Relaxed structures from a DFT study of CF3 adsorbed on amorphous Al2O3 with 7.2 OH per nm²

They can include metastable forms and reference structures, such as a clean host or a free molecule. Learned potentials proposed many of the starting structures, and made any amorphous part.

A slab (Al36CF3H14O61, net moment 1 μB), relaxed in r2SCAN+rVV10 with the first 52 atoms held:
115
Lattice="10.3634 0 0 -0.0736 10.699 0 0 0 29" pbc="T T F"
H 0.559 4.656 5
H 9.607 0.713 5.199
H 5.632 10.403 5.731
O 0.467 5.129 5.829
O 9.748 10.666 5.761
H 9.216 6.821 6.071
O 5.081 10.394 6.52
H 5.85 3.325 6.611
H 1.074 0.032 6.696
O 8.667 6.339 6.703
O 9.895 2.857 6.856
O 7.309 9.059 6.923
O 7.394 1.112 7.008
O 5.21 2.731 7.013
O 2.407 3.369 7.13
Al 9.449 4.684 7.081
Al 1.776 5.05 7.104
O 2.843 6.349 7.106
Al 8.641 10.293 7.097
O 1.708 0.529 7.281
Al 1.059 2.227 7.485
Al 5.694 1.061 7.626
O 7.882 4.029 7.639
O 9.609 8.793 7.656
Al 8.473 2.212 7.85
Al 5.698 9.097 7.78
Al 8.071 7.673 7.858
O 3.776 9.044 8.201
Al 3.864 3.176 8.336
O 0.419 4.942 8.326
O 9.387 0.712 8.424
Al 3.141 7.388 8.432
O 4.031 1.361 8.509
O 6.329 7.542 8.528
Al 2.936 10.63 8.5
O 5.972 10.427 8.972
Al 6.879 4.149 9.114
O 0.801 2.328 9.245
O 5.134 4.168 9.174
Al 10.305 8.272 9.16
O 1.593 7.613 9.329
O 9.011 7.104 9.36
O 7.605 2.534 9.503
O 2.728 4.054 9.619
Al 0.226 0.58 9.739
O 4.096 6.629 9.674
Al 0.954 4.024 9.782
O 1.936 10.629 9.955
O 7.274 5.504 10.122
Al 5.875 6.843 10.183
O 9.971 9.604 10.252
Al 4.009 4.947 10.604
Al 5.885 10.121 10.64
Al 8.892 5.935 10.7
O 10.056 4.547 10.954
Al 8.014 1.817 11.089
Al 1.989 7.268 11.083
O 9.744 1.327 11.218
O 6.372 8.45 11.192
O 4.387 10.539 11.494
O 6.886 0.552 11.576
O 2.477 5.649 11.57
O 5.235 5.972 11.621
O 0.268 7.421 11.662
Al 2.553 10.399 11.685
O 4.509 3.571 11.774
Al 10.099 9.124 11.897
O 2.733 8.535 12.06
O 7.627 3.119 12.183
O 2.306 1.431 12.314
O 8.613 5.93 12.509
O 0.881 10.226 12.534
Al 0.404 1.206 12.721
Al 3.489 2.586 12.836
Al 6.007 3.335 12.785
Al 9.678 4.366 12.81
Al 7.066 8.509 12.871
Al 5.355 0.235 13.035
O 8.817 8.618 12.959
O 0.299 2.917 13.349
Al 2.268 5.354 13.313
Al 5.127 6.144 13.325
O 5.069 1.91 13.498
O 0.549 5.516 13.537
Al 9.958 7.043 13.461
H 1.247 3.251 13.668
O 2.618 3.737 13.803
O 6.489 7.148 13.803
O 6.63 9.994 13.784
O 9.411 0.921 13.947
O 6.044 4.718 13.918
O 3.491 6.569 13.88
Al 2.849 8.337 13.93
O 3.92 9.961 13.896
Al 7.639 5.634 14.09
O 0.981 8.048 14.173
O 8.651 4.144 14.338
Al 8.045 10.651 14.662
Al 9.153 2.519 14.855
O 8.852 6.742 14.942
H 3.933 10.038 14.867
H 0.828 8.397 15.061
F 1.95 0.824 15.274
H 8.568 7.588 15.348
O 7.597 1.563 15.352
O 3.001 8.63 15.687
O 8.479 9.415 15.799
H 6.969 1.781 16.04
O 10.085 2.535 16.305
H 3.002 7.895 16.298
H 9.032 9.657 16.544
C 1.785 0.785 16.593
H 0.156 3.345 16.57
F 0.861 10.526 16.927
F 2.951 0.614 17.194

A slab (Al36CF3H14O61, net moment 1 μB), relaxed in r2SCAN+rVV10 with the first 52 atoms held:
115
Lattice="10.3634 0 0 -0.0736 10.699 0 0 0 29" pbc="T T F"
H 0.559 4.656 5
H 9.607 0.713 5.199
H 5.632 10.403 5.731
O 0.467 5.129 5.829
O 9.748 10.666 5.761
H 9.216 6.821 6.071
O 5.081 10.394 6.52
H 5.85 3.325 6.611
H 1.074 0.032 6.696
O 8.667 6.339 6.703
O 9.895 2.857 6.856
O 7.309 9.059 6.923
O 7.394 1.112 7.008
O 5.21 2.731 7.013
O 2.407 3.369 7.13
Al 9.449 4.684 7.081
Al 1.776 5.05 7.104
O 2.843 6.349 7.106
Al 8.641 10.293 7.097
O 1.708 0.529 7.281
Al 1.059 2.227 7.485
Al 5.694 1.061 7.626
O 7.882 4.029 7.639
O 9.609 8.793 7.656
Al 8.473 2.212 7.85
Al 5.698 9.097 7.78
Al 8.071 7.673 7.858
O 3.776 9.044 8.201
Al 3.864 3.176 8.336
O 0.419 4.942 8.326
O 9.387 0.712 8.424
Al 3.141 7.388 8.432
O 4.031 1.361 8.509
O 6.329 7.542 8.528
Al 2.936 10.63 8.5
O 5.972 10.427 8.972
Al 6.879 4.149 9.114
O 0.801 2.328 9.245
O 5.134 4.168 9.174
Al 10.305 8.272 9.16
O 1.593 7.613 9.329
O 9.011 7.104 9.36
O 7.605 2.534 9.503
O 2.728 4.054 9.619
Al 0.226 0.58 9.739
O 4.096 6.629 9.674
Al 0.954 4.024 9.782
O 1.936 10.629 9.955
O 7.274 5.504 10.122
Al 5.875 6.843 10.183
O 9.971 9.604 10.252
Al 4.009 4.947 10.604
Al 5.885 10.121 10.64
Al 8.893 5.935 10.7
O 10.056 4.548 10.954
Al 8.014 1.817 11.09
Al 1.989 7.268 11.084
O 9.743 1.329 11.215
O 6.373 8.45 11.192
O 4.387 10.537 11.496
O 6.886 0.552 11.577
O 2.478 5.65 11.571
O 5.234 5.973 11.621
O 0.267 7.42 11.661
Al 2.552 10.399 11.684
O 4.51 3.571 11.773
Al 10.099 9.124 11.897
O 2.732 8.536 12.062
O 7.627 3.121 12.182
O 2.307 1.432 12.309
O 8.614 5.929 12.51
O 0.879 10.228 12.532
Al 0.403 1.208 12.717
Al 3.49 2.585 12.832
Al 6.008 3.335 12.784
Al 9.678 4.365 12.81
Al 7.066 8.508 12.871
Al 5.355 0.234 13.037
O 8.818 8.619 12.962
O 0.302 2.918 13.343
Al 2.27 5.353 13.315
Al 5.127 6.145 13.325
O 5.069 1.91 13.497
O 0.55 5.515 13.537
Al 9.958 7.041 13.461
H 1.247 3.251 13.664
O 2.622 3.735 13.804
O 6.49 7.147 13.804
O 6.631 9.993 13.786
O 9.402 0.928 13.936
O 6.044 4.718 13.918
O 3.491 6.57 13.883
Al 2.848 8.339 13.935
O 3.923 9.958 13.902
Al 7.639 5.632 14.09
O 0.979 8.049 14.17
O 8.652 4.142 14.339
Al 8.048 10.652 14.658
Al 9.153 2.517 14.857
O 8.854 6.739 14.942
H 3.94 10.039 14.872
H 0.819 8.412 15.051
F 1.78 0.682 15.214
O 7.599 1.559 15.358
H 8.574 7.585 15.35
O 2.989 8.63 15.694
O 8.509 9.42 15.792
H 6.957 1.779 16.032
O 10.104 2.524 16.294
H 2.996 7.89 16.299
C 2.028 0.96 16.488
H 0.136 3.346 16.584
H 8.989 9.671 16.582
F 3.336 0.892 16.717
F 1.366 0.149 17.284

A slab (Al36CF3H14O61, net moment 1 μB), relaxed in r2SCAN+rVV10 with the first 52 atoms held:
115
Lattice="10.3634 0 0 -0.0736 10.699 0 0 0 29" pbc="T T F"
H 0.559 4.656 5
H 9.607 0.713 5.199
H 5.632 10.403 5.731
O 0.467 5.129 5.829
O 9.748 10.666 5.761
H 9.216 6.821 6.071
O 5.081 10.394 6.52
H 5.85 3.325 6.611
H 1.074 0.032 6.696
O 8.667 6.339 6.703
O 9.895 2.857 6.856
O 7.309 9.059 6.923
O 7.394 1.112 7.008
O 5.21 2.731 7.013
O 2.407 3.369 7.13
Al 9.449 4.684 7.081
Al 1.776 5.05 7.104
O 2.843 6.349 7.106
Al 8.641 10.293 7.097
O 1.708 0.529 7.281
Al 1.059 2.227 7.485
Al 5.694 1.061 7.626
O 7.882 4.029 7.639
O 9.609 8.793 7.656
Al 8.473 2.212 7.85
Al 5.698 9.097 7.78
Al 8.071 7.673 7.858
O 3.776 9.044 8.201
Al 3.864 3.176 8.336
O 0.419 4.942 8.326
O 9.387 0.712 8.424
Al 3.141 7.388 8.432
O 4.031 1.361 8.509
O 6.329 7.542 8.528
Al 2.936 10.63 8.5
O 5.972 10.427 8.972
Al 6.879 4.149 9.114
O 0.801 2.328 9.245
O 5.134 4.168 9.174
Al 10.305 8.272 9.16
O 1.593 7.613 9.329
O 9.011 7.104 9.36
O 7.605 2.534 9.503
O 2.728 4.054 9.619
Al 0.226 0.58 9.739
O 4.096 6.629 9.674
Al 0.954 4.024 9.782
O 1.936 10.629 9.955
O 7.274 5.504 10.122
Al 5.875 6.843 10.183
O 9.971 9.604 10.252
Al 4.009 4.947 10.604
Al 5.888 10.123 10.642
Al 8.892 5.935 10.701
O 10.053 4.547 10.951
Al 8.016 1.818 11.088
Al 1.986 7.266 11.083
O 9.743 1.327 11.212
O 6.371 8.448 11.192
O 4.388 10.534 11.498
O 6.889 0.555 11.575
O 2.476 5.648 11.569
O 5.234 5.97 11.622
O 0.263 7.418 11.661
Al 2.551 10.394 11.69
O 4.518 3.564 11.761
Al 10.093 9.12 11.897
O 2.731 8.531 12.064
O 7.637 3.128 12.178
O 2.305 1.427 12.32
O 8.608 5.924 12.512
O 0.876 10.223 12.535
Al 0.394 1.202 12.714
Al 3.492 2.587 12.818
Al 6.014 3.336 12.776
Al 9.664 4.356 12.806
Al 7.06 8.504 12.873
Al 5.338 0.231 13.043
O 8.811 8.616 12.96
O 0.301 2.915 13.327
Al 2.264 5.355 13.313
Al 5.124 6.141 13.327
O 5.073 1.913 13.493
O 0.544 5.507 13.533
Al 9.954 7.034 13.461
H 1.23 3.245 13.653
O 2.637 3.741 13.796
O 6.486 7.142 13.807
O 6.614 9.99 13.784
O 9.399 0.923 13.932
O 6.04 4.712 13.92
O 3.487 6.569 13.881
Al 2.841 8.336 13.937
O 3.87 9.998 13.9
Al 7.638 5.626 14.097
O 0.975 8.041 14.173
O 8.651 4.133 14.345
Al 8.037 10.654 14.655
Al 9.158 2.509 14.874
O 8.851 6.736 14.943
H 3.855 10.095 14.869
H 0.814 8.392 15.058
H 8.569 7.583 15.348
O 7.603 1.557 15.363
O 3 8.629 15.689
O 8.49 9.41 15.78
F 3.253 1.652 15.946
H 6.91 1.801 15.979
C 3.933 2.759 16.173
O 10.152 2.472 16.27
H 3.001 7.897 16.304
H 0.277 3.243 16.555
H 8.93 9.663 16.593
F 5.076 2.478 16.808
F 3.226 3.624 16.869

A slab (Al36CF3H14O61, net moment 1 μB), relaxed in r2SCAN+rVV10 with the first 52 atoms held:
115
Lattice="10.3634 0 0 -0.0736 10.699 0 0 0 29" pbc="T T F"
H 0.559 4.656 5
H 9.607 0.713 5.199
H 5.632 10.403 5.731
O 0.467 5.129 5.829
O 9.748 10.666 5.761
H 9.216 6.821 6.071
O 5.081 10.394 6.52
H 5.85 3.325 6.611
H 1.074 0.032 6.696
O 8.667 6.339 6.703
O 9.895 2.857 6.856
O 7.309 9.059 6.923
O 7.394 1.112 7.008
O 5.21 2.731 7.013
O 2.407 3.369 7.13
Al 9.449 4.684 7.081
Al 1.776 5.05 7.104
O 2.843 6.349 7.106
Al 8.641 10.293 7.097
O 1.708 0.529 7.281
Al 1.059 2.227 7.485
Al 5.694 1.061 7.626
O 7.882 4.029 7.639
O 9.609 8.793 7.656
Al 8.473 2.212 7.85
Al 5.698 9.097 7.78
Al 8.071 7.673 7.858
O 3.776 9.044 8.201
Al 3.864 3.176 8.336
O 0.419 4.942 8.326
O 9.387 0.712 8.424
Al 3.141 7.388 8.432
O 4.031 1.361 8.509
O 6.329 7.542 8.528
Al 2.936 10.63 8.5
O 5.972 10.427 8.972
Al 6.879 4.149 9.114
O 0.801 2.328 9.245
O 5.134 4.168 9.174
Al 10.305 8.272 9.16
O 1.593 7.613 9.329
O 9.011 7.104 9.36
O 7.605 2.534 9.503
O 2.728 4.054 9.619
Al 0.226 0.58 9.739
O 4.096 6.629 9.674
Al 0.954 4.024 9.782
O 1.936 10.629 9.955
O 7.274 5.504 10.122
Al 5.875 6.843 10.183
O 9.971 9.604 10.252
Al 4.009 4.947 10.604
Al 5.888 10.123 10.642
Al 8.892 5.935 10.701
O 10.053 4.547 10.951
Al 8.016 1.818 11.088
Al 1.986 7.266 11.083
O 9.743 1.326 11.212
O 6.371 8.449 11.192
O 4.387 10.534 11.497
O 6.888 0.555 11.576
O 2.476 5.648 11.569
O 5.234 5.97 11.622
O 0.263 7.418 11.661
Al 2.552 10.394 11.69
O 4.518 3.564 11.761
Al 10.093 9.12 11.897
O 2.731 8.532 12.064
O 7.636 3.128 12.178
O 2.306 1.427 12.32
O 8.608 5.925 12.512
O 0.876 10.223 12.535
Al 0.395 1.202 12.715
Al 3.492 2.587 12.818
Al 6.014 3.336 12.776
Al 9.665 4.357 12.806
Al 7.06 8.504 12.873
Al 5.34 0.231 13.042
O 8.811 8.616 12.96
O 0.301 2.915 13.327
Al 2.264 5.355 13.312
Al 5.124 6.141 13.327
O 5.073 1.913 13.493
O 0.544 5.507 13.533
Al 9.954 7.035 13.461
H 1.23 3.246 13.654
O 2.637 3.741 13.796
O 6.486 7.143 13.806
O 6.615 9.99 13.784
O 9.4 0.923 13.932
O 6.04 4.712 13.92
O 3.487 6.569 13.881
Al 2.842 8.337 13.937
O 3.874 9.995 13.9
Al 7.638 5.626 14.096
O 0.975 8.041 14.173
O 8.65 4.133 14.344
Al 8.039 10.653 14.655
Al 9.158 2.51 14.874
O 8.851 6.736 14.943
H 3.861 10.091 14.869
H 0.814 8.396 15.056
H 8.569 7.583 15.349
O 7.603 1.557 15.363
O 3.001 8.629 15.689
O 8.492 9.409 15.78
F 3.205 1.62 15.908
H 6.914 1.796 15.984
C 3.895 2.712 16.175
O 10.151 2.475 16.27
H 2.997 7.896 16.302
H 0.266 3.25 16.56
H 8.931 9.661 16.593
F 5.029 2.397 16.811
F 3.192 3.563 16.89

A slab (Al36CF3H14O61, net moment 1 μB), relaxed in r2SCAN+rVV10 with the first 52 atoms held:
115
Lattice="10.3634 0 0 -0.0736 10.699 0 0 0 29" pbc="T T F"
H 0.559 4.656 5
H 9.607 0.713 5.199
H 5.632 10.403 5.731
O 0.467 5.129 5.829
O 9.748 10.666 5.761
H 9.216 6.821 6.071
O 5.081 10.394 6.52
H 5.85 3.325 6.611
H 1.074 0.032 6.696
O 8.667 6.339 6.703
O 9.895 2.857 6.856
O 7.309 9.059 6.923
O 7.394 1.112 7.008
O 5.21 2.731 7.013
O 2.407 3.369 7.13
Al 9.449 4.684 7.081
Al 1.776 5.05 7.104
O 2.843 6.349 7.106
Al 8.641 10.293 7.097
O 1.708 0.529 7.281
Al 1.059 2.227 7.485
Al 5.694 1.061 7.626
O 7.882 4.029 7.639
O 9.609 8.793 7.656
Al 8.473 2.212 7.85
Al 5.698 9.097 7.78
Al 8.071 7.673 7.858
O 3.776 9.044 8.201
Al 3.864 3.176 8.336
O 0.419 4.942 8.326
O 9.387 0.712 8.424
Al 3.141 7.388 8.432
O 4.031 1.361 8.509
O 6.329 7.542 8.528
Al 2.936 10.63 8.5
O 5.972 10.427 8.972
Al 6.879 4.149 9.114
O 0.801 2.328 9.245
O 5.134 4.168 9.174
Al 10.305 8.272 9.16
O 1.593 7.613 9.329
O 9.011 7.104 9.36
O 7.605 2.534 9.503
O 2.728 4.054 9.619
Al 0.226 0.58 9.739
O 4.096 6.629 9.674
Al 0.954 4.024 9.782
O 1.936 10.629 9.955
O 7.274 5.504 10.122
Al 5.875 6.843 10.183
O 9.971 9.604 10.252
Al 4.009 4.947 10.604
Al 5.879 10.117 10.637
Al 8.888 5.935 10.699
O 10.074 4.571 10.963
Al 8.011 1.8 11.084
Al 2.002 7.285 11.082
O 9.731 1.298 11.211
O 6.372 8.446 11.191
O 4.382 10.554 11.501
O 6.883 0.537 11.592
O 2.484 5.657 11.579
O 5.243 5.969 11.623
O 0.293 7.457 11.707
Al 2.552 10.39 11.678
O 4.497 3.595 11.809
Al 10.089 9.154 11.902
O 2.769 8.532 12.074
O 2.293 1.452 12.303
O 7.646 3.057 12.252
O 8.644 5.948 12.524
O 0.903 10.232 12.522
Al 0.415 1.221 12.697
Al 3.514 2.544 12.802
Al 6.018 3.342 12.795
Al 9.737 4.395 12.818
Al 7.072 8.505 12.857
Al 5.345 0.229 13.041
O 8.825 8.662 13.008
O 0.162 2.882 13.341
Al 2.284 5.411 13.311
Al 5.159 6.152 13.326
O 5.073 1.914 13.512
Al 9.995 7.074 13.477
O 0.582 5.531 13.577
O 2.599 3.717 13.826
O 6.521 7.15 13.816
O 6.596 9.97 13.8
H 1.667 3.349 13.909
O 6.064 4.72 13.922
O 3.525 6.556 13.899
Al 2.88 8.355 13.945
O 3.862 10.03 13.919
O 9.478 0.8 13.977
Al 7.661 5.651 14.111
O 1.027 8.058 14.216
O 8.674 4.196 14.389
Al 9.124 2.502 14.561
Al 8.031 10.628 14.615
H 3.881 10.107 14.891
O 8.893 6.764 14.964
H 0.971 8.195 15.173
O 7.633 1.584 15.259
H 8.569 7.578 15.377
H 6.813 1.926 15.628
O 3.063 8.569 15.714
F 8.432 9.531 15.838
O 10.159 2.581 16.136
H 3.328 7.815 16.242
H 0.051 1.773 16.633
H 10.126 3.358 16.714
O 0.503 0.13 17.001
F 0.189 8.656 17.328
C 10.258 9.913 17.527
F 9.315 9.995 18.425

A slab (Al36CF3H14O61, net moment 1 μB), relaxed in r2SCAN+rVV10 with the first 52 atoms held:
115
Lattice="10.3634 0 0 -0.0736 10.699 0 0 0 29" pbc="T T F"
H 0.559 4.656 5
H 9.607 0.713 5.199
H 5.632 10.403 5.731
O 0.467 5.129 5.829
O 9.748 10.666 5.761
H 9.216 6.821 6.071
O 5.081 10.394 6.52
H 5.85 3.325 6.611
H 1.074 0.032 6.696
O 8.667 6.339 6.703
O 9.895 2.857 6.856
O 7.309 9.059 6.923
O 7.394 1.112 7.008
O 5.21 2.731 7.013
O 2.407 3.369 7.13
Al 9.449 4.684 7.081
Al 1.776 5.05 7.104
O 2.843 6.349 7.106
Al 8.641 10.293 7.097
O 1.708 0.529 7.281
Al 1.059 2.227 7.485
Al 5.694 1.061 7.626
O 7.882 4.029 7.639
O 9.609 8.793 7.656
Al 8.473 2.212 7.85
Al 5.698 9.097 7.78
Al 8.071 7.673 7.858
O 3.776 9.044 8.201
Al 3.864 3.176 8.336
O 0.419 4.942 8.326
O 9.387 0.712 8.424
Al 3.141 7.388 8.432
O 4.031 1.361 8.509
O 6.329 7.542 8.528
Al 2.936 10.63 8.5
O 5.972 10.427 8.972
Al 6.879 4.149 9.114
O 0.801 2.328 9.245
O 5.134 4.168 9.174
Al 10.305 8.272 9.16
O 1.593 7.613 9.329
O 9.011 7.104 9.36
O 7.605 2.534 9.503
O 2.728 4.054 9.619
Al 0.226 0.58 9.739
O 4.096 6.629 9.674
Al 0.954 4.024 9.782
O 1.936 10.629 9.955
O 7.274 5.504 10.122
Al 5.875 6.843 10.183
O 9.971 9.604 10.252
Al 4.009 4.947 10.604
Al 5.888 10.122 10.642
Al 8.892 5.934 10.7
O 10.053 4.546 10.95
Al 8.016 1.817 11.088
Al 1.988 7.267 11.083
O 9.744 1.326 11.212
O 6.372 8.449 11.193
O 4.389 10.534 11.498
O 6.889 0.554 11.576
O 2.478 5.651 11.572
O 5.233 5.973 11.622
O 0.265 7.421 11.662
Al 2.553 10.394 11.689
O 4.517 3.567 11.765
Al 10.093 9.122 11.897
O 2.734 8.531 12.064
O 7.636 3.124 12.179
O 2.308 1.424 12.32
O 8.609 5.927 12.51
O 0.878 10.222 12.534
Al 0.399 1.203 12.712
Al 3.494 2.585 12.824
Al 6.014 3.334 12.78
Al 9.668 4.357 12.805
Al 7.062 8.506 12.874
Al 5.344 0.233 13.043
O 8.813 8.617 12.962
O 0.3 2.913 13.336
Al 2.263 5.354 13.315
Al 5.128 6.141 13.326
O 5.072 1.912 13.496
O 0.543 5.507 13.529
Al 9.956 7.035 13.459
H 1.247 3.25 13.649
O 2.618 3.733 13.784
O 6.487 7.146 13.808
O 6.621 9.993 13.787
O 9.406 0.918 13.933
O 6.046 4.715 13.915
O 3.492 6.566 13.889
Al 2.843 8.335 13.935
O 3.885 9.988 13.901
Al 7.641 5.627 14.094
O 0.981 8.036 14.174
O 8.653 4.135 14.342
Al 8.046 10.651 14.657
Al 9.176 2.513 14.863
O 8.853 6.737 14.943
H 3.881 10.059 14.874
H 0.844 8.344 15.078
H 8.569 7.583 15.347
O 7.617 1.56 15.366
O 2.987 8.64 15.689
O 8.481 9.413 15.793
H 6.991 1.782 16.055
O 10.144 2.501 16.281
H 3.055 7.921 16.315
F 4.096 4.439 16.367
F 2.041 5.185 16.379
H 0.27 3.285 16.523
H 8.979 9.659 16.574
C 3.148 5.001 17.081
F 3.562 6.147 17.605
